Computed values

formula & space group & case & theory & remark & result \\
\hline
alpha-Al2O3 & R-3c & Rh on Al's site, charge -3, spin 1/2, about C1 symmetry, nucleus: O with 4 Al at 1.85 to 2.00 Å, 2.97 Å from the atom with the most spin & r2SCAN on HSE06 geometries & this charge is never the stable one & ¹⁷O NQCC 2.11 MHz; atomic spin population (Voronoi partitioning) 0.024 electrons \\
monoclinic hafnium(IV) oxide & - & point defect $\mathrm{Cd_{Hf}}$, charge -1, spin 1/2, about C1 symmetry, nucleus: O with 3 Hf at 2.07 to 2.15 Å, 2.39 Å from the atom with the most spin & r2SCAN on HSE06 geometries & this charge is never the stable one & ¹⁷O NQCC -2.82 MHz; atomic spin population (Voronoi partitioning) 0.201 electrons \\
hafnon (hafnium(IV) silicate) & - & $\mathrm{La_{Hf}}$-$\mathrm{V_{O}}$ associate, charge -2, spin 1/2, about Cs symmetry, nucleus: O with 1 Si at 1.70 Å and 2 Hf at 2.09 to 2.28 Å, 2.28 Å from the atom with the most spin & r2SCAN on HSE06 geometries & - & ¹⁷O NQCC -2.29 MHz; atomic spin population (Voronoi partitioning) 0.007 electrons \\
cubic magnesium monoxide & Fm$\bar{3}$m & $\mathrm{Al_{Mg}}$-$\mathrm{N_{O}}$ associate, charge +1, spin 1/2, about C2v symmetry, nucleus: O with 6 Mg at 2.09 to 2.11 Å, 3.06 Å from the atom with the most spin, mean of 4 alike & r2SCAN on HSE06 geometries & - & ¹⁷O NQCC 0.13 MHz; atomic spin population (Voronoi partitioning) 0.006 electrons \\
wurtzite zinc monoxide & P6$_3$mc & $\mathrm{Cu_{Zn}}$-$\mathrm{Ga_{Zn}}$ associate, charge +1, spin 1/2, about C1 symmetry, nucleus: O with 1 Cu at 1.92 Å and 3 Zn at 1.95 to 2.00 Å, 1.92 Å from the atom with the most spin & r2SCAN on HSE06 geometries & - & ¹⁷O NQCC -1.19 MHz; atomic spin population (Voronoi partitioning) 0.072 electrons \\
baddeleyite (zirconium(IV) oxide) & - & point defect $\mathrm{Co_{Zr}}$, charge 0, spin 5/2, about C1 symmetry, nucleus: O with 1 Co at 2.06 Å and 3 Zr at 2.13 to 2.24 Å, 2.06 Å from the atom with the most spin & r2SCAN on HSE06 geometries & - & ¹⁷O NQCC -1.94 MHz; atomic spin population (Voronoi partitioning) 0.096 electrons \\
ordered Hf$_{0.5}$Zr$_{0.5}$O$_2$ & Pc & $\mathrm{Y_{Hf}}$-$\mathrm{V_{O}}$ associate, polar orthorhombic phase, Hf and Zr in alternate (001) planes, charge 0, spin 1/2, on the O site with 2 Hf and 1 Zr at a mean 2.11 Å, about C1 symmetry, nucleus: O with 2 Hf at 2.08 to 2.34 Å and 2 Zr at 2.17 to 2.22 Å, 2.22 Å from the atom with the most spin & DD-PBE0 on HSE06 geometries & the sign means little, as η is near 1 & ¹⁷O NQCC 0.95 MHz \\